Computed values

ordered CaCuP0.5As0.5 (P-6m2), (11-20) surface plane, 8.1 Å thick film by BEEF-vdW => CBM depth below vacuum 3.46 eV
MgTlO6I (P312), (11-20) surface plane, 5.2 Å thick film by r²SCAN => CBM depth below vacuum 5.63 eV